Q: What does detailed balance with unit sticking on rev-vdW-DF2 give for Rh(cod)Cp adsorbed on Rh(100) (cod: 1,5-cyclooctadiene) (remark: this method missed its lab check on binding energies)?
A: The log10 of the desorption rate constant in s⁻¹ (200 °C) is -3.4, the log10 of the desorption rate constant in s⁻¹ (300 °C) is 0.2 and the log10 of the desorption rate constant in s⁻¹ (400 °C) is 2.7.

Task: estimate the detailed balance with unit sticking on r2SCAN+rVV10//rev-vdW-DF2 result for cyclo[CH2CH2CH2CH2CH2CH2CH2CH2]/η2-CuAl(001), Al/Cu termination, axes b < c < a (remark: the same calculation in rev-vdW-DF2 missed its lab check on binding energies).
Answer: log10 of the desorption rate constant in s⁻¹ (200 °C) 10.2, log10 of the desorption rate constant in s⁻¹ (300 °C) 11.2 and log10 of the desorption rate constant in s⁻¹ (400 °C) 11.9

Q: What does detailed balance with unit sticking on rev-vdW-DF2 give for AlCl on Al-terminated NiAl(100) (remark: this method missed its lab check on binding energies)?
A: The log10 of the desorption rate constant in s⁻¹ (200 °C) is -11.5, the log10 of the desorption rate constant in s⁻¹ (300 °C) is -6.8 and the log10 of the desorption rate constant in s⁻¹ (400 °C) is -3.5.